- FePt3Ni2 in P-1, no. 2: r²SCAN formation energy -0.18 eV/atom
- Nb2VC2 in P4/mbm, no. 127: HSE06 formation energy -0.45 eV/atom
- IrRhZnSi in F-43m, no. 216: optB86b-vdW (remark: doubtful: it includes the strain energy of another functional's geometry) formation energy -0.50 eV/atom
- LaSnO in P4/nmm: r²SCAN formation energy -2.36 eV/atom